Relaxed structures from a DFT study of Al(C2H5)3 adsorbed on Al/Co-terminated CoAl(110) precovered with 14.3 Al per nm²

They can include metastable forms and reference structures, such as a clean host or a free molecule. Learned potentials proposed many of the starting structures, and made any amorphous part.

A slab (Al46C6Co32H15), relaxed in rev-vdW-DF2 with the first 32 atoms held:
99
Lattice="9.8332 0 0 -3.2777 9.2708 0 0 0 27.5" pbc="T T F"
Al 0 0 6
Co 2.458 0 6
Al 4.917 0 6
Co 7.375 0 6
Co -0.819 2.318 6
Al 1.639 2.318 6
Co 4.097 2.318 6
Al 6.555 2.318 6
Al -1.639 4.635 6
Co 0.819 4.635 6
Al 3.278 4.635 6
Co 5.736 4.635 6
Co -2.458 6.953 6
Al 0 6.953 6
Co 2.458 6.953 6
Al 4.917 6.953 6
Co 0.819 1.159 8.007
Al 3.278 1.159 8.007
Co 5.736 1.159 8.007
Al 8.194 1.159 8.007
Al 0 3.477 8.007
Co 2.458 3.477 8.007
Al 4.917 3.477 8.007
Co 7.375 3.477 8.007
Co -0.819 5.794 8.007
Al 1.639 5.794 8.007
Co 4.097 5.794 8.007
Al 6.555 5.794 8.007
Al -1.639 8.112 8.007
Co 0.819 8.112 8.007
Al 3.278 8.112 8.007
Co 5.736 8.112 8.007
Al 4.918 0 10.028
Co -0.821 2.32 9.984
Al 1.641 2.312 10.013
Co 4.097 2.318 10.01
Al 6.551 2.326 10.023
Co 0.817 4.638 9.995
Al 3.275 4.637 10.024
Co 5.733 4.643 10.013
Al 8.182 4.635 10.018
Co -2.457 6.952 10.009
Al 0 6.956 10.023
Co 2.458 6.954 10.013
Al 4.918 6.952 10.022
Al -3.269 9.268 10.013
Co -0.817 9.264 10.011
Co 4.097 9.268 9.998
Co 0.843 1.141 12.048
Al 3.278 1.155 12.017
Al 8.207 1.178 11.951
Al -0.02 3.469 11.963
Co 2.444 3.463 12.047
Al 4.91 3.478 12.016
Co -0.82 5.781 12.031
Al 1.622 5.794 12.025
Al 3.289 8.109 12.029
Co 5.732 8.129 12.046
Co 5.745 1.167 12.065
Co 7.34 3.502 12.084
Co 4.106 5.793 12.062
Al 6.577 5.819 12.054
Al -1.658 8.093 12.051
Co 0.815 8.118 12.071
Al 3.097 4.678 14.029
Al -0.049 6.876 14.036
Al 9.588 0.155 14.058
Al 6.848 2.091 14.082
Al 1.345 2.525 14.073
Al -1.382 4.518 14.09
Al 4.977 7.034 14.076
Al 1.806 9.225 14.051
Al 5.791 4.555 14.544
Al 2.386 0.075 14.572
Al 4.097 2.317 14.59
Al 2.463 6.945 15.022
Al 9.006 2.324 15.672
Al -0.672 5.865 16.465
H 6.827 6.956 16.752
H 1.384 4.418 17.153
C -2.163 6.757 17.437
H -1.444 8.83 17.386
H 6.968 0.806 17.464
H 1.643 6.112 17.517
H 5.179 9.121 17.454
C 8.792 2.016 17.627
C 0.887 5.301 17.593
C 7.98 0.739 17.898
H -0.045 1.953 18.098
H 8.287 2.887 18.08
C -1.726 8.06 18.128
H 7.288 6.042 18.191
H -2.531 8.496 18.744
H -0.854 7.917 18.785
H 7.864 0.546 18.977
C 0.568 5.066 19.078
H -0.164 4.258 19.215
H 0.147 5.966 19.551
H 1.468 4.789 19.652

A slab (Al46C6Co32H15), relaxed in rev-vdW-DF2 with the first 32 atoms held:
99
Lattice="9.8332 0 0 -3.2777 9.2708 0 0 0 27.5" pbc="T T F"
Al 0 0 6
Co 2.458 0 6
Al 4.917 0 6
Co 7.375 0 6
Co -0.819 2.318 6
Al 1.639 2.318 6
Co 4.097 2.318 6
Al 6.555 2.318 6
Al -1.639 4.635 6
Co 0.819 4.635 6
Al 3.278 4.635 6
Co 5.736 4.635 6
Co -2.458 6.953 6
Al 0 6.953 6
Co 2.458 6.953 6
Al 4.917 6.953 6
Co 0.819 1.159 8.007
Al 3.278 1.159 8.007
Co 5.736 1.159 8.007
Al 8.194 1.159 8.007
Al 0 3.477 8.007
Co 2.458 3.477 8.007
Al 4.917 3.477 8.007
Co 7.375 3.477 8.007
Co -0.819 5.794 8.007
Al 1.639 5.794 8.007
Co 4.097 5.794 8.007
Al 6.555 5.794 8.007
Al -1.639 8.112 8.007
Co 0.819 8.112 8.007
Al 3.278 8.112 8.007
Co 5.736 8.112 8.007
Al -0.002 0.002 10.026
Co 2.451 0 10.003
Al 1.633 2.322 10.024
Co 4.091 2.306 9.989
Al 6.563 2.317 10.031
Co 9.008 2.325 10.02
Co 0.815 4.634 10
Al 3.287 4.638 10.024
Co 5.746 4.637 10.005
Al 8.192 4.635 10.034
Al 4.921 6.944 10.028
Co -2.455 6.961 10.002
Al -0.003 6.96 10.017
Co 2.466 6.952 9.987
Al 1.636 9.266 10.014
Co 4.099 9.269 10.003
Al 4.897 3.425 11.942
Al 1.657 5.809 11.947
Co 5.731 1.126 12.049
Co 0.82 1.168 12.048
Al 3.268 1.154 12.008
Al 8.196 1.155 12.029
Al -0.02 3.5 12.047
Al 6.595 5.849 12.008
Co 0.801 8.13 12.047
Al 3.286 8.074 11.98
Co 2.455 3.487 12.054
Co 7.342 3.512 12.139
Co 4.172 5.746 12.135
Co -0.8 5.803 12.054
Al -1.647 8.099 12.054
Co 5.723 8.12 12.059
Al 1.526 2.449 14.038
Al 6.641 2.107 14.064
Al 2.898 4.843 14.109
Al 0.256 6.775 14.054
Al 1.939 9.048 14.081
Al 6.51 9.217 14.073
Al 5.598 4.613 14.233
Al -1.571 4.782 14.154
Al 4.733 7.161 14.162
Al -0.721 9.238 14.534
Al 4.079 2.318 14.561
Al 8.997 2.361 15.023
Al 2.452 6.961 15.702
Al 6.445 6.101 16.259
H -1.388 7.742 16.733
H 4.587 4.391 17.106
H 6.709 3.024 17.31
C -2.218 7.319 17.321
H 6.407 9.148 17.303
C 5.504 4.842 17.522
H 0.543 5.416 17.599
C 2.201 6.853 17.67
H 2.13 4.665 17.834
H 1.591 7.722 17.973
C 6.825 8.429 18.028
C 6.426 3.752 18.088
C 1.519 5.544 18.096
H -1.753 6.651 18.072
H 3.175 6.967 18.174
H 5.162 5.504 18.342
H 7.362 4.17 18.494
H 5.976 8.029 18.608
H -2.379 9.001 18.731
H 5.947 3.184 18.904
H 1.341 5.507 19.184

A slab (Al46C6Co32H15), relaxed in rev-vdW-DF2 with the first 32 atoms held:
99
Lattice="9.8332 0 0 -3.2777 9.2708 0 0 0 27.5" pbc="T T F"
Al 0 0 6
Co 2.458 0 6
Al 4.917 0 6
Co 7.375 0 6
Co -0.819 2.318 6
Al 1.639 2.318 6
Co 4.097 2.318 6
Al 6.555 2.318 6
Al -1.639 4.635 6
Co 0.819 4.635 6
Al 3.278 4.635 6
Co 5.736 4.635 6
Co -2.458 6.953 6
Al 0 6.953 6
Co 2.458 6.953 6
Al 4.917 6.953 6
Co 0.819 1.159 8.007
Al 3.278 1.159 8.007
Co 5.736 1.159 8.007
Al 8.194 1.159 8.007
Al 0 3.477 8.007
Co 2.458 3.477 8.007
Al 4.917 3.477 8.007
Co 7.375 3.477 8.007
Co -0.819 5.794 8.007
Al 1.639 5.794 8.007
Co 4.097 5.794 8.007
Al 6.555 5.794 8.007
Al -1.639 8.112 8.007
Co 0.819 8.112 8.007
Al 3.278 8.112 8.007
Co 5.736 8.112 8.007
Co -0.814 2.313 9.981
Al 1.643 2.31 10.021
Co 4.101 2.324 9.998
Al 6.554 2.323 10.012
Co 0.819 4.639 9.997
Al 3.274 4.639 10.024
Co 5.73 4.644 10.007
Al 8.184 4.636 10.015
Co 7.373 6.948 10.008
Al 0 6.955 10.031
Co 2.452 6.957 10.019
Al 4.916 6.954 10.026
Al -3.265 9.269 10.024
Co -0.816 9.263 10.01
Al 1.639 9.265 10.033
Co 4.099 9.266 10
Al -0.015 3.458 11.947
Al 3.308 1.181 11.974
Co 5.761 1.169 12.047
Al 8.217 1.177 11.953
Al 4.915 3.485 12.015
Co 7.342 3.488 12.046
Al 1.618 5.798 12.029
Al -1.667 8.066 12.019
Al 3.282 8.114 12.03
Co 0.875 1.122 12.111
Co 2.449 3.475 12.054
Co -0.823 5.766 12.051
Co 4.098 5.798 12.057
Al 6.569 5.806 12.056
Co 0.778 8.12 12.136
Co 5.734 8.132 12.065
Al 3.094 4.709 14.043
Al 9.539 0.179 14.108
Al 6.845 2.117 14.074
Al 1.313 2.605 14.099
Al -1.412 4.458 14.065
Al -0.061 6.798 14.103
Al 4.953 7.029 14.064
Al 1.836 9.269 14.059
Al 2.393 0.137 14.325
Al 4.072 2.344 14.576
Al 5.779 4.562 14.557
Al 2.456 6.983 15.032
Al 9.002 2.321 15.696
Al -1.17 7.653 16.418
H 6.135 7.026 16.56
H 1.124 8.593 17.249
C 6.966 7.07 17.282
H 7.225 4.898 17.39
H 2.831 1.287 17.567
C -0.667 2.473 17.671
H 1.363 3.306 17.699
H 0.09 4.535 17.686
C 0.134 8.447 17.713
H 6.716 7.903 17.97
H -0.378 1.485 18.07
H 8.174 2.699 18.098
C 0.357 3.541 18.084
C 7.049 5.753 18.066
C 2.926 0.497 18.331
H 0.278 7.69 18.51
H 6.12 5.543 18.622
H 1.935 0.393 18.803
H -1.96 5.754 18.798
H 3.615 0.875 19.105
H 0.438 3.637 19.18

A slab (Al46C6Co32H15), relaxed in rev-vdW-DF2 with the first 32 atoms held:
99
Lattice="9.8332 0 0 -3.2777 9.2708 0 0 0 27.5" pbc="T T F"
Al 0 0 6
Co 2.458 0 6
Al 4.917 0 6
Co 7.375 0 6
Co -0.819 2.318 6
Al 1.639 2.318 6
Co 4.097 2.318 6
Al 6.555 2.318 6
Al -1.639 4.635 6
Co 0.819 4.635 6
Al 3.278 4.635 6
Co 5.736 4.635 6
Co -2.458 6.953 6
Al 0 6.953 6
Co 2.458 6.953 6
Al 4.917 6.953 6
Co 0.819 1.159 8.007
Al 3.278 1.159 8.007
Co 5.736 1.159 8.007
Al 8.194 1.159 8.007
Al 0 3.477 8.007
Co 2.458 3.477 8.007
Al 4.917 3.477 8.007
Co 7.375 3.477 8.007
Co -0.819 5.794 8.007
Al 1.639 5.794 8.007
Co 4.097 5.794 8.007
Al 6.555 5.794 8.007
Al -1.639 8.112 8.007
Co 0.819 8.112 8.007
Al 3.278 8.112 8.007
Co 5.736 8.112 8.007
Al 0.011 -0.001 10.026
Co -0.813 2.313 9.981
Al 1.643 2.31 10.026
Co 4.101 2.324 9.997
Al 6.554 2.322 10.008
Co 0.82 4.639 9.999
Al 3.274 4.638 10.029
Co 5.73 4.644 10.005
Al 8.184 4.637 10.014
Co 7.372 6.949 10.008
Al -0.001 6.955 10.03
Co 2.452 6.956 10.019
Al 4.916 6.955 10.027
Co -0.818 9.262 10.01
Al 1.639 9.264 10.029
Co 4.099 9.266 9.999
Al -0.015 3.458 11.944
Al 3.306 1.179 11.969
Co 5.76 1.169 12.037
Al 8.217 1.178 11.957
Al 4.914 3.486 12.011
Co 7.341 3.488 12.036
Al 1.62 5.801 12.026
Al -1.672 8.068 12.019
Al 3.281 8.114 12.034
Co 0.873 1.121 12.123
Co 2.452 3.472 12.075
Co -0.825 5.771 12.053
Co 4.102 5.8 12.061
Al 6.566 5.809 12.056
Co 0.778 8.12 12.127
Co 5.728 8.134 12.065
Al 5.091 0.011 14.048
Al -1.416 4.454 14.049
Al 9.524 0.173 14.127
Al 6.82 2.124 14.062
Al 1.281 2.619 14.116
Al 3.075 4.742 14.055
Al -0.045 6.808 14.097
Al 4.961 7.034 14.083
Al 2.368 0.146 14.321
Al 4.034 2.364 14.551
Al 5.765 4.566 14.55
Al 2.451 7.016 15.065
Al 8.956 2.332 15.7
Al -1.052 7.69 16.441
H 6.838 5.981 16.726
H 3.964 0.26 17.162
C 7.348 6.694 17.393
H 5.72 8.161 17.35
H 0.414 4.387 17.639
C -0.79 2.549 17.673
H 1.849 7.332 17.709
C 0.142 8.722 17.677
H 1.37 2.911 17.835
H 8.101 3.025 17.998
H 9.068 1.554 18.147
C 0.417 3.391 18.114
H -1.955 6.077 18.146
C 6.322 7.604 18.087
C 1.136 7.809 18.412
H -0.519 9.217 18.413
H 5.618 7.03 18.715
H 6.803 8.349 18.742
H 0.634 6.988 18.948
H 1.749 8.358 19.147
H 0.436 3.549 19.206

A slab (Al46C6Co32H15), relaxed in rev-vdW-DF2 with the first 32 atoms held:
99
Lattice="9.8332 0 0 -3.2777 9.2708 0 0 0 27.5" pbc="T T F"
Al 0 0 6
Co 2.458 0 6
Al 4.917 0 6
Co 7.375 0 6
Co -0.819 2.318 6
Al 1.639 2.318 6
Co 4.097 2.318 6
Al 6.555 2.318 6
Al -1.639 4.635 6
Co 0.819 4.635 6
Al 3.278 4.635 6
Co 5.736 4.635 6
Co -2.458 6.953 6
Al 0 6.953 6
Co 2.458 6.953 6
Al 4.917 6.953 6
Co 0.819 1.159 8.007
Al 3.278 1.159 8.007
Co 5.736 1.159 8.007
Al 8.194 1.159 8.007
Al 0 3.477 8.007
Co 2.458 3.477 8.007
Al 4.917 3.477 8.007
Co 7.375 3.477 8.007
Co -0.819 5.794 8.007
Al 1.639 5.794 8.007
Co 4.097 5.794 8.007
Al 6.555 5.794 8.007
Al -1.639 8.112 8.007
Co 0.819 8.112 8.007
Al 3.278 8.112 8.007
Co 5.736 8.112 8.007
Al 0.002 -0.001 10.023
Co 2.454 -0.001 10.008
Co -0.82 2.32 10.009
Al 1.638 2.319 10.021
Co 4.098 2.317 10.008
Al 6.558 2.316 10.023
Co 0.816 4.636 9.998
Al 3.287 4.638 10.019
Co 5.743 4.637 10.014
Al 8.192 4.635 10.023
Al 4.922 6.946 10.021
Al -0.005 6.959 10.012
Co 2.463 6.953 9.99
Co 7.373 6.954 10.014
Al 1.634 9.269 10.013
Co 4.099 9.267 10
Co 5.731 1.134 12.042
Al 8.206 1.148 12.015
Al 3.275 1.158 12.02
Al -0.01 3.486 12.028
Co 2.459 3.494 12.04
Al 4.916 3.465 12.012
Co -0.807 5.798 12.047
Al 1.648 5.813 11.967
Al -1.651 8.098 12.047
Co 0.787 8.122 12.041
Al 3.274 8.088 11.983
Co 0.832 1.159 12.055
Co 7.365 3.479 12.067
Co 4.138 5.78 12.079
Al 6.575 5.816 12.05
Co 5.728 8.111 12.06
Al 6.66 2.138 14.026
Al 1.554 2.459 14.026
Al -1.567 4.716 14.079
Al 3.022 4.771 14.055
Al 0.151 6.813 14.057
Al 4.777 7.117 14.092
Al 1.885 9.086 14.058
Al 6.49 9.231 14.065
Al 5.683 4.626 14.531
Al 4.112 2.304 14.621
Al -0.762 9.256 14.614
Al -0.813 2.349 15.003
Al 2.432 6.917 15.498
H 6.743 0.898 16.884
H 7.705 6.016 16.935
Al 4.789 7.189 16.853
H 9.188 0.172 17.282
H 5.531 4.681 17.258
H 1.247 4.907 17.255
C 2.471 6.704 17.556
H 2.915 4.563 17.735
H 1.618 7.392 17.718
C 5.697 5.656 17.755
C 5.055 8.941 17.772
C 7.147 0.639 17.877
C 2.075 5.256 17.892
C 7.205 5.915 17.914
H 3.191 7.068 18.316
H 7.42 1.587 18.372
H 6.315 0.205 18.455
H 7.715 5.098 18.452
H 7.398 6.846 18.472
H 5.23 5.551 18.754
H 5.416 8.683 18.787
H 1.75 5.161 18.941
